## gaseous AlHF2, 10 Pa in 100 Pa of N2
unimolecular rate theory on CCSD(T)//PBE0-D3(BJ) results
remark: the same calculation in ωB97M-V missed its lab check on main-group rates
log10 of the total unimolecular decomposition rate constant in s⁻¹ at 100 °C, one-step channels: -32.1
log10 of the total unimolecular decomposition rate constant in s⁻¹ at 200 °C, one-step channels: -22.8
log10 of the total unimolecular decomposition rate constant in s⁻¹ at 300 °C, one-step channels: -16.8
log10 of the total unimolecular decomposition rate constant in s⁻¹ at 400 °C, one-step channels: -12.7

## gaseous cyclo[CH2CH2CH2CH2CHCH], 10 Pa in 100 Pa of N2
unimolecular rate theory on CCSD(T)//PBE0-D3(BJ) results
remark: the same calculation in ωB97M-V missed its lab check on main-group rates; faster routes may be missing
log10 of the total unimolecular decomposition rate constant in s⁻¹ at 100 °C, one-step channels: -23.6
log10 of the total unimolecular decomposition rate constant in s⁻¹ at 200 °C, one-step channels: -15.9
log10 of the total unimolecular decomposition rate constant in s⁻¹ at 300 °C, one-step channels: -10.8
log10 of the total unimolecular decomposition rate constant in s⁻¹ at 400 °C, one-step channels: -7.3
temperature for a total one-step unimolecular decomposition rate of 0.01 s⁻¹: 630 °C

## gaseous CH2F2, 10 Pa in 100 Pa of N2
unimolecular rate theory on r²SCAN-D4//PBE0-D3(BJ) results
remark: the same calculation in ωB97M-V missed its lab check on main-group rates
log10 of the total unimolecular decomposition rate constant in s⁻¹ at 100 °C, one-step channels: -33.9
log10 of the total unimolecular decomposition rate constant in s⁻¹ at 200 °C, one-step channels: -24.1
log10 of the total unimolecular decomposition rate constant in s⁻¹ at 300 °C, one-step channels: -17.7
log10 of the total unimolecular decomposition rate constant in s⁻¹ at 400 °C, one-step channels: -13.2

## gaseous OCHNCO, 10 Pa in 100 Pa of N2
unimolecular rate theory on ωB97M-V//PBE0-D3(BJ) results
remark: this method missed its lab check on main-group rates; faster routes may be missing
log10 of the total unimolecular decomposition rate constant in s⁻¹ at 100 °C, one-step channels: -18.6
log10 of the total unimolecular decomposition rate constant in s⁻¹ at 200 °C, one-step channels: -11.7
log10 of the total unimolecular decomposition rate constant in s⁻¹ at 300 °C, one-step channels: -7.3
log10 of the total unimolecular decomposition rate constant in s⁻¹ at 400 °C, one-step channels: -4.3
temperature for a total one-step unimolecular decomposition rate of 0.01 s⁻¹: 510 °C

## gaseous SiH3Cl, 10 Pa in 100 Pa of N2
unimolecular rate theory on CCSD(T)//PBE0-D3(BJ) results
remark: the same calculation in ωB97M-V missed its lab check on main-group rates
log10 of the total unimolecular decomposition rate constant in s⁻¹ at 100 °C, one-step channels: -24.3
log10 of the total unimolecular decomposition rate constant in s⁻¹ at 200 °C, one-step channels: -16.5
log10 of the total unimolecular decomposition rate constant in s⁻¹ at 300 °C, one-step channels: -11.5
log10 of the total unimolecular decomposition rate constant in s⁻¹ at 400 °C, one-step channels: -8.0
temperature for a total one-step unimolecular decomposition rate of 0.01 s⁻¹: 700 °C

## gaseous Zr(CH3O)(MeCp)2(CH3), 10 Pa in 100 Pa of N2
unimolecular rate theory on ωB97M-V//PBE0-D3(BJ) results
remark: this method missed its lab check on main-group rates
log10 of the total unimolecular decomposition rate constant in s⁻¹ at 100 °C, one-step channels: -8.8
log10 of the total unimolecular decomposition rate constant in s⁻¹ at 200 °C, one-step channels: -4.4
log10 of the total unimolecular decomposition rate constant in s⁻¹ at 300 °C, one-step channels: -1.5
log10 of the total unimolecular decomposition rate constant in s⁻¹ at 400 °C, one-step channels: 0.6
temperature for a total one-step unimolecular decomposition rate of 0.01 s⁻¹: 280 °C

## gaseous Nb(CH3O)5, 10 Pa in 100 Pa of N2
unimolecular rate theory on ωB97M-V//PBE0-D3(BJ) results
remark: this method missed its lab check on main-group rates; faster routes may be missing
log10 of the total unimolecular decomposition rate constant in s⁻¹ at 100 °C, one-step channels: -15.4
log10 of the total unimolecular decomposition rate constant in s⁻¹ at 200 °C, one-step channels: -7.9
log10 of the total unimolecular decomposition rate constant in s⁻¹ at 300 °C, one-step channels: -4.1
log10 of the total unimolecular decomposition rate constant in s⁻¹ at 400 °C, one-step channels: -1.6
temperature for a total one-step unimolecular decomposition rate of 0.01 s⁻¹: 380 °C

## gaseous Al(iPr-amd)(C2H5)2, 10 Pa in 100 Pa of N2, iPr-amd: N,N'-diisopropylacetamidinate
unimolecular rate theory on ωB97M(2)//PBE0-D3(BJ) results
remark: the same calculation in ωB97M-V missed its lab check on main-group rates
log10 of the total unimolecular decomposition rate constant in s⁻¹ at 100 °C, one-step channels: -18.4
log10 of the total unimolecular decomposition rate constant in s⁻¹ at 200 °C, one-step channels: -11.8
log10 of the total unimolecular decomposition rate constant in s⁻¹ at 300 °C, one-step channels: -7.4
log10 of the total unimolecular decomposition rate constant in s⁻¹ at 400 °C, one-step channels: -4.4
temperature for a total one-step unimolecular decomposition rate of 0.01 s⁻¹: 495 °C

## gaseous cyclo[C(CH3)CH2CH2CH2CH], 10 Pa in 100 Pa of N2
unimolecular rate theory on r²SCAN-D4//PBE0-D3(BJ) results
remark: the same calculation in ωB97M-V missed its lab check on main-group rates; faster routes may be missing
log10 of the total unimolecular decomposition rate constant in s⁻¹ at 100 °C, one-step channels: -18.3
log10 of the total unimolecular decomposition rate constant in s⁻¹ at 200 °C, one-step channels: -11.7
log10 of the total unimolecular decomposition rate constant in s⁻¹ at 300 °C, one-step channels: -7.4
log10 of the total unimolecular decomposition rate constant in s⁻¹ at 400 °C, one-step channels: -4.4
temperature for a total one-step unimolecular decomposition rate of 0.01 s⁻¹: 510 °C

## gaseous Al(C2H5)2F, 10 Pa in 100 Pa of N2
unimolecular rate theory on ωB97M-V//PBE0-D3(BJ) results
remark: this method missed its lab check on main-group rates
log10 of the total unimolecular decomposition rate constant in s⁻¹ at 100 °C, one-step channels: -8.1
log10 of the total unimolecular decomposition rate constant in s⁻¹ at 200 °C, one-step channels: -3.7
log10 of the total unimolecular decomposition rate constant in s⁻¹ at 300 °C, one-step channels: -0.8
log10 of the total unimolecular decomposition rate constant in s⁻¹ at 400 °C, one-step channels: 1.3
temperature for a total one-step unimolecular decomposition rate of 0.01 s⁻¹: 255 °C

## gaseous AlH(CH3)Br, 10 Pa in 100 Pa of N2
unimolecular rate theory on r²SCAN-D4//PBE0-D3(BJ) results
remark: the same calculation in ωB97M-V missed its lab check on main-group rates
log10 of the total unimolecular decomposition rate constant in s⁻¹ at 100 °C, one-step channels: -24.6
log10 of the total unimolecular decomposition rate constant in s⁻¹ at 200 °C, one-step channels: -16.1
log10 of the total unimolecular decomposition rate constant in s⁻¹ at 300 °C, one-step channels: -10.8
log10 of the total unimolecular decomposition rate constant in s⁻¹ at 400 °C, one-step channels: -7.2
temperature for a total one-step unimolecular decomposition rate of 0.01 s⁻¹: 625 °C

## gaseous SiCl2(CH3)2, 10 Pa in 100 Pa of N2
unimolecular rate theory on ωB97M(2)//PBE0-D3(BJ) results
remark: the same calculation in ωB97M-V missed its lab check on main-group rates; faster routes may be missing
log10 of the total unimolecular decomposition rate constant in s⁻¹ at 100 °C, one-step channels: -32.3
log10 of the total unimolecular decomposition rate constant in s⁻¹ at 200 °C, one-step channels: -22.6
log10 of the total unimolecular decomposition rate constant in s⁻¹ at 300 °C, one-step channels: -16.2
log10 of the total unimolecular decomposition rate constant in s⁻¹ at 400 °C, one-step channels: -11.5
temperature for a total one-step unimolecular decomposition rate of 0.01 s⁻¹: 730 °C

## gaseous Ti(N(CH3)2)4, 10 Pa in 100 Pa of N2
unimolecular rate theory on ωB97M-V//PBE0-D3(BJ) results
remark: this method missed its lab check on main-group rates
log10 of the total unimolecular decomposition rate constant in s⁻¹ at 100 °C, one-step channels: -8.8
log10 of the total unimolecular decomposition rate constant in s⁻¹ at 200 °C, one-step channels: -4.0
log10 of the total unimolecular decomposition rate constant in s⁻¹ at 300 °C, one-step channels: -1.0
log10 of the total unimolecular decomposition rate constant in s⁻¹ at 400 °C, one-step channels: 1.2
temperature for a total one-step unimolecular decomposition rate of 0.01 s⁻¹: 260 °C

## gaseous SiCl3CH3, 10 Pa in 100 Pa of N2
unimolecular rate theory on CCSD(T)//PBE0-D3(BJ) results
remark: the same calculation in ωB97M-V missed its lab check on main-group rates
log10 of the total unimolecular decomposition rate constant in s⁻¹ at 100 °C, one-step channels: -34.8
log10 of the total unimolecular decomposition rate constant in s⁻¹ at 200 °C, one-step channels: -24.3
log10 of the total unimolecular decomposition rate constant in s⁻¹ at 300 °C, one-step channels: -17.1
log10 of the total unimolecular decomposition rate constant in s⁻¹ at 400 °C, one-step channels: -11.9
temperature for a total one-step unimolecular decomposition rate of 0.01 s⁻¹: 760 °C

## gaseous Al(N(CH3)2)2(iPr-amd), 10 Pa in 100 Pa of N2, iPr-amd: N,N'-diisopropylacetamidinate
unimolecular rate theory on CCSD(T)//PBE0-D3(BJ) results
remark: the same calculation in ωB97M-V missed its lab check on main-group rates
log10 of the total unimolecular decomposition rate constant in s⁻¹ at 100 °C, one-step channels: -13.6
log10 of the total unimolecular decomposition rate constant in s⁻¹ at 200 °C, one-step channels: -7.7
log10 of the total unimolecular decomposition rate constant in s⁻¹ at 300 °C, one-step channels: -4.3
log10 of the total unimolecular decomposition rate constant in s⁻¹ at 400 °C, one-step channels: -1.8
temperature for a total one-step unimolecular decomposition rate of 0.01 s⁻¹: 390 °C

## gaseous Ta(CH3O)5, 10 Pa in 100 Pa of N2
unimolecular rate theory on ωB97M-V//PBE0-D3(BJ) results
remark: this method missed its lab check on main-group rates; faster routes may be missing
log10 of the total unimolecular decomposition rate constant in s⁻¹ at 100 °C, one-step channels: -18.4
log10 of the total unimolecular decomposition rate constant in s⁻¹ at 200 °C, one-step channels: -10.2
log10 of the total unimolecular decomposition rate constant in s⁻¹ at 300 °C, one-step channels: -5.4
log10 of the total unimolecular decomposition rate constant in s⁻¹ at 400 °C, one-step channels: -2.7
temperature for a total one-step unimolecular decomposition rate of 0.01 s⁻¹: 430 °C

## gaseous Al(N(CH3)2)Br2, 10 Pa in 100 Pa of N2
unimolecular rate theory on ωB97M(2)//PBE0-D3(BJ) results
remark: the same calculation in ωB97M-V missed its lab check on main-group rates
log10 of the total unimolecular decomposition rate constant in s⁻¹ at 100 °C, one-step channels: -10.5
log10 of the total unimolecular decomposition rate constant in s⁻¹ at 200 °C, one-step channels: -5.4
log10 of the total unimolecular decomposition rate constant in s⁻¹ at 300 °C, one-step channels: -2.1
log10 of the total unimolecular decomposition rate constant in s⁻¹ at 400 °C, one-step channels: 0.2
temperature for a total one-step unimolecular decomposition rate of 0.01 s⁻¹: 305 °C

## gaseous Al(N(CH3)2)I2, 10 Pa in 100 Pa of N2
unimolecular rate theory on CCSD(T)//PBE0-D3(BJ) results
remark: the same calculation in ωB97M-V missed its lab check on main-group rates
log10 of the total unimolecular decomposition rate constant in s⁻¹ at 100 °C, one-step channels: -10.2
log10 of the total unimolecular decomposition rate constant in s⁻¹ at 200 °C, one-step channels: -5.2
log10 of the total unimolecular decomposition rate constant in s⁻¹ at 300 °C, one-step channels: -1.9
log10 of the total unimolecular decomposition rate constant in s⁻¹ at 400 °C, one-step channels: 0.4
temperature for a total one-step unimolecular decomposition rate of 0.01 s⁻¹: 300 °C

## gaseous AlH2Cl, 10 Pa in 100 Pa of N2
unimolecular rate theory on CCSD(T)//PBE0-D3(BJ) results
remark: the same calculation in ωB97M-V missed its lab check on main-group rates
log10 of the total unimolecular decomposition rate constant in s⁻¹ at 100 °C, one-step channels: -30.4
log10 of the total unimolecular decomposition rate constant in s⁻¹ at 200 °C, one-step channels: -21.5
log10 of the total unimolecular decomposition rate constant in s⁻¹ at 300 °C, one-step channels: -15.8
log10 of the total unimolecular decomposition rate constant in s⁻¹ at 400 °C, one-step channels: -11.8

## gaseous CH2CHOH, 10 Pa in 100 Pa of N2
unimolecular rate theory on PBE0-D3(BJ) results
remark: the same calculation in ωB97M-V missed its lab check on main-group rates; faster routes may be missing
log10 of the total unimolecular decomposition rate constant in s⁻¹ at 100 °C, one-step channels: -31.4
log10 of the total unimolecular decomposition rate constant in s⁻¹ at 200 °C, one-step channels: -21.5
log10 of the total unimolecular decomposition rate constant in s⁻¹ at 300 °C, one-step channels: -15.1
log10 of the total unimolecular decomposition rate constant in s⁻¹ at 400 °C, one-step channels: -10.7
temperature for a total one-step unimolecular decomposition rate of 0.01 s⁻¹: 775 °C

## gaseous cyclo[CH2CH2CH2CH2CH2CH2CHCH], 10 Pa in 100 Pa of N2
unimolecular rate theory on CCSD(T)//PBE0-D3(BJ) results
remark: the same calculation in ωB97M-V missed its lab check on main-group rates; faster routes may be missing
log10 of the total unimolecular decomposition rate constant in s⁻¹ at 100 °C, one-step channels: -25.8
log10 of the total unimolecular decomposition rate constant in s⁻¹ at 200 °C, one-step channels: -17.6
log10 of the total unimolecular decomposition rate constant in s⁻¹ at 300 °C, one-step channels: -12.3
log10 of the total unimolecular decomposition rate constant in s⁻¹ at 400 °C, one-step channels: -8.5
temperature for a total one-step unimolecular decomposition rate of 0.01 s⁻¹: 675 °C

## gaseous Si2Cl6, 10 Pa in 100 Pa of N2
unimolecular rate theory on CCSD(T)//PBE0-D3(BJ) results
remark: the same calculation in ωB97M-V missed its lab check on main-group rates
log10 of the total unimolecular decomposition rate constant in s⁻¹ at 100 °C, one-step channels: -14.8
log10 of the total unimolecular decomposition rate constant in s⁻¹ at 200 °C, one-step channels: -8.7
log10 of the total unimolecular decomposition rate constant in s⁻¹ at 300 °C, one-step channels: -4.8
log10 of the total unimolecular decomposition rate constant in s⁻¹ at 400 °C, one-step channels: -2.1
temperature for a total one-step unimolecular decomposition rate of 0.01 s⁻¹: 405 °C

## gaseous Al(CH3CH(CH3)O)(C2H5)2, 10 Pa in 100 Pa of N2
unimolecular rate theory on PBE0-D3(BJ) results
remark: the same calculation in ωB97M-V missed its lab check on main-group rates
log10 of the total unimolecular decomposition rate constant in s⁻¹ at 100 °C, one-step channels: -7.9
log10 of the total unimolecular decomposition rate constant in s⁻¹ at 200 °C, one-step channels: -3.5
log10 of the total unimolecular decomposition rate constant in s⁻¹ at 300 °C, one-step channels: -0.6
log10 of the total unimolecular decomposition rate constant in s⁻¹ at 400 °C, one-step channels: 1.5
temperature for a total one-step unimolecular decomposition rate of 0.01 s⁻¹: 245 °C

## gaseous cyclo[CH2CH2CH2CHCH], 10 Pa in 100 Pa of N2
unimolecular rate theory on PBE0-D3(BJ) results
remark: the same calculation in ωB97M-V missed its lab check on main-group rates; faster routes may be missing
log10 of the total unimolecular decomposition rate constant in s⁻¹ at 100 °C, one-step channels: -19.9
log10 of the total unimolecular decomposition rate constant in s⁻¹ at 200 °C, one-step channels: -13.0
log10 of the total unimolecular decomposition rate constant in s⁻¹ at 300 °C, one-step channels: -8.5
log10 of the total unimolecular decomposition rate constant in s⁻¹ at 400 °C, one-step channels: -5.3
temperature for a total one-step unimolecular decomposition rate of 0.01 s⁻¹: 545 °C